DFT results

Calculations on the aqueous Hf(OH)$_{3}$-OHf(OH)$_{3}$ + HF$_{2}$⁻ reaction (Hf–O cleavage, HfO$_{2}$ cluster model) (no further explicit waters, etchant at 1 mol/L, a path on which the metal first binds the new group) with ωB97M-V/SMD//B3LYP-D4 (remark: this method missed its lab check; the change with temperature is unreliable; the metal has fewer neighbors than in many solids, so may react far more easily than its film; the metal may hold too few waters; with so few waters the separated reactants lie too high, so the etchant seems too reactive; ωB97M-V's barriers on metals are below measured ones; forms with a further bridge, which can be much lower, were left out) yield a Gibbs free energy barrier at 80 °C (largest rise from the reactants or any preceding minimum) of 67.7 kJ mol⁻¹ and a log10 of the per-bond transition state theory rate in s⁻¹ at 80 °C in 1 M etchant of 2.9.

With ωB97M-V/SMD//B3LYP-D4, we obtain for the aqueous Ge–Si oxidation reaction between H$_{2}$O$_{2}$ and the GeF$_{3}$–SiH$_{3}$ molecular cluster model of SiGe (3 extra explicit H2O, [etchant] = 1 M, multistep oxidation pathway) (remark: this method missed its lab check; the change with temperature is unreliable; another path, with a much lower barrier, may be taken instead; ωB97M-V's barriers for Ge and SiGe are far above those from measured etch rates) a Gibbs free energy barrier at 80 °C (largest rise from the reactants or any preceding minimum) of 66.3 kJ mol⁻¹ and a log10 of the per-bond transition state theory rate in s⁻¹ at 80 °C in 1 M etchant of 3.1.

Calculations on the aqueous In(OH)$_{2}$(H$_{2}$O)-NHIn(OH)$_{2}$(H$_{2}$O) + HF reaction (In–N cleavage, InN cluster model) (3 extra explicit H2O, [etchant] = 1 M, incoming ligand coordinates to the metal first) with ωB97M-V/SMD//B3LYP-D4 (remark: this method missed its lab check; the change with temperature is unreliable; the metal has fewer neighbors than in many solids, so may react far more easily than its film; the metal may hold too few waters; ωB97M-V's barriers on metals are below measured ones; forms with a further bridge, which can be much lower, were left out) yield a Gibbs free energy barrier at 80 °C (largest rise from the reactants or any preceding minimum) of 78.9 kJ mol⁻¹ and a log10 of the per-bond transition state theory rate in s⁻¹ at 80 °C in 1 M etchant of 1.2.

With ωB97M-V/SMD//B3LYP-D4, we obtain for the aqueous cleavage of the Si-C bond of Si(OH)3-C2H5 (a cluster model of a low-k film, as made or after a plasma) by OH⁻ (extra explicit waters: 3, etchant: 1 M, mechanism: associative) (remark: this method missed its lab check; the change with temperature is unreliable) a Gibbs free energy barrier at 80 °C (largest rise from the reactants or any preceding minimum) of 146.6 kJ mol⁻¹ and a log10 of the per-bond transition state theory rate in s⁻¹ at 80 °C in 1 M etchant of -8.8.

Calculations on the aqueous cleavage of the Si-O bond of Si(C(CH3)3)(OH)2-OSiH3 (a cluster model of a low-k film or a silane's monolayer) by OH⁻ (3 further explicit waters, etchant at 1 mol/L, associative path) with ωB97M-V/SMD//B3LYP-D4 (remark: this method missed its lab check; the change with temperature is unreliable) yield a Gibbs free energy barrier at 80 °C (largest rise from the reactants or any preceding minimum) of 75.7 kJ mol⁻¹ and a log10 of the per-bond transition state theory rate in s⁻¹ at 80 °C in 1 M etchant of 1.7.

With ωB97M-V/SMD//B3LYP-D4, we obtain for the OH⁻-induced cleavage in water of the Si-Cl bond of Si(OSiH$_{3}$)$_{2}$(OH)-Cl (a model cluster for SiO$_{2}$ containing Cl residues) (direct reaction in 1 M etchant without forming an adduct, 3 extra explicit solvent waters) (remark: this method missed its lab check; the change with temperature is unreliable) a Gibbs free energy barrier at 80 °C (largest rise from the reactants or any preceding minimum) of 47.5 kJ mol⁻¹ and a log10 of the per-bond transition state theory rate in s⁻¹ at 80 °C in 1 M etchant of 5.8.

Calculations on the aqueous cleavage of the In-N bond of InCl2(H2O)-NH2 (a cluster model of InN) by acid hydrolysis with H3O⁺ (3 further explicit waters, etchant at 1 mol/L, hydrolysis) with ωB97M-V/SMD//B3LYP-D4 (remark: this method missed its lab check; the change with temperature is unreliable; the metal has fewer neighbors than in many solids, so may react far more easily than its film; the metal may hold too few waters; ωB97M-V's barriers on metals are below measured ones) yield a Gibbs free energy barrier at 80 °C (largest rise from the reactants or any preceding minimum) of 62.8 kJ mol⁻¹, a log10 of the per-bond transition state theory rate in s⁻¹ at 80 °C in 1 M etchant of 3.6, a Gibbs free energy barrier at 160 °C (largest rise from the reactants or any preceding minimum) of 63.9 kJ mol⁻¹ and a log10 of the per-bond transition state theory rate in s⁻¹ at 160 °C in 1 M etchant of 5.2.